Simulation summary

RbNa2SbSeS3 (Cm) by DD-PBE0 → calculated bandgap energy 3.99 eV
ScAcTeO₆ (P312), +2% uniaxial strain along [0001], other dimensions held by GGA-PBEsol → elastic strain energy 2.370 meV per atom, longitudinal stress in uniaxial tension (+) or compression (−) 2.964 GPa
NiIr₂La₂ (Immm) by HSE06 → density of states within about 0.2 eV of the Fermi energy 0.374 states/eV per atom
Tl₂O₂FI (Pmm2) by vdW-DF2 → volume 22.7 Å³/atom
In₂GeO (I4̄2d) by r²SCAN → D_calc 6.085 g/cm^3, mean nearest-neighbour distance 2.344 Å, lattice parameter a 5.485 Å, length of lattice vector c 11.55 Å, ⟨dNN⟩ (Ge site, 4-fold coordination) 2.604 Å
InPtPdTi (F4̄3m) by LDA → volume 15.9 Å³/atom
AgIn2AlF6 (Fm-3m) by GGA-PBEsol → conduction-band effective mass 0.51 mₑ
Ba2SnMnO6 (Fm-3m) by PBEsol+U (remark: not the ground state) → calculated bandgap energy 0.00 eV